DFT results

Task: estimate the RPBE//rev-vdW-DF2 result for the reaction Ru(cymene)(chd)* → Ru(chd)* + cymene* on Ru(10-15) precovered with 11.8 H per nm² (1.69 nm² cell, chd: 1,3-cyclohexadiene, cymene: p-cymene) (remark: the barrier may be far too high, as the path may not begin at the reactant's lowest pose; the barrier may be far too high, as the top wasn't joined to the reactant; no saddle, as the path falls straight to the products).
Answer: E$_a$,app along the proposed path (gas-phase reactant as reference) 0.61 eV

Q: What does r²SCAN+rVV10//rev-vdW-DF2 give for the BH$_3$* → BH$_2$* + H* step on the (111) facet of Ir precovered with 1.9 hfac per nm² (1.61 nm² cell, hfac: hexafluoroacetylacetonate) (remark: the same calculation in rev-vdW-DF2 missed its lab check on clean surfaces' barriers; any barrier to entering the layer is left out; no saddle was found on the path)?
A: The E$_a$,app along the proposed path (gas-phase reactant as reference) is -2.93 eV.

Task: estimate the optB88-vdW//rev-vdW-DF2 result for the reaction Rh(Me-amd)(CO)2* → Rh(CO)2* + Me-amd* on Rh(111) precovered with 5.1 C2H5 per nm² (1.57 nm² cell, Me-amd: N,N'-dimethylacetamidinate) (remark: the same calculation in rev-vdW-DF2 missed its lab check on clean surfaces' barriers; any barrier to entering the layer is left out; no saddle, and the path may rise further).
Answer: E$_a$,app along the proposed path (gas-phase reactant as reference) -0.16 eV